DFT results

Calculations on the neutral Ta vacancy (17-fold site) in Ta$_3$GeN in #63 (30-atom supercell, referenced to the pure elements) with GGA-PBEsol yield a defect formation enthalpy ΔH$_f$ of 1.90 eV.
Calculations on the neutral S vacancy (next to 1 As and 2 In) in a sheet of InAsS$_3$ (20-atom supercell, referenced to the pure elements) with r²SCAN yield a defect formation enthalpy ΔH$_f$ of 1.67 eV.
With rVV10, we obtain for a neutral Nb-on-Te antisite (site 2 of 3) in HfNbSeTe3 in Pm (24-atom cell, from the pure elements) a defect formation enthalpy ΔH$_f$ of 3.11 eV.
Calculations on the neutral Cu vacancy (site 3 of 3) in Ti$_4$Cu$_3$Al in #99 (32-atom supercell, referenced to the pure elements) with GGA-PBEsol yield a defect formation enthalpy ΔH$_f$ of 1.22 eV.
With PET-OMat-S (machine-learned potential), we obtain for the neutral Ni vacancy in CoNi$_2$Ga$_6$ in #164 (36-atom supercell, referenced to the pure elements) a defect formation enthalpy ΔH$_f$ of 0.92 eV.
With r²SCAN, we obtain for a neutral Ge antisite on the Mo site (next to 10 Si) in W$_2$Mo$_2$GeSi$_7$ in #99 (48-atom supercell, referenced to the pure elements) a defect formation enthalpy ΔH$_f$ of 6.56 eV.
With r²SCAN+rVV10, we obtain for a neutral H interstitial in Ag8Ga in I4/mmm (27-atom cell, Ga-rich) a defect formation enthalpy ΔH$_f$ of 0.72 eV.
Calculations on a neutral Cr antisite on the Si site in CrSi in #129 (supercell of 32 atoms, under chromium-rich conditions) with GGA-PBEsol yield a defect formation enthalpy ΔH$_f$ of 1.37 eV.
Calculations on the neutral Cs vacancy in Cs$_2$InCl$_5$ in #107 (32-atom supercell, referenced to the pure elements) with GGA-PBEsol yield a defect formation enthalpy ΔH$_f$ of 5.48 eV.
With PET-MAD-S 1.6 (machine-learned potential), we obtain for the neutral Sb vacancy (next to 2 Ga and 2 In) in InGa$_3$AlSb$_5$ in #1 (30-atom supercell, referenced to the pure elements) a defect formation enthalpy ΔH$_f$ of 2.47 eV.
Calculations on a neutral In antisite on the As site (site 1 of 2) in In$_4$NAs$_2$Sb in #160 (32-atom supercell, referenced to the pure elements) with DFT-LDA (remark: doubtful: it includes the strain energy of another functional's geometry) yield a defect formation enthalpy ΔH$_f$ of 1.53 eV.
Calculations on the neutral O vacancy (site 2 of 2) in ZnC$_4$H$_4$O$_4$ in #5 (52-atom supercell, referenced to the pure elements) with WC (remark: doubtful: it includes the strain energy of another functional's geometry) yield a defect formation enthalpy ΔH$_f$ of 4.36 eV.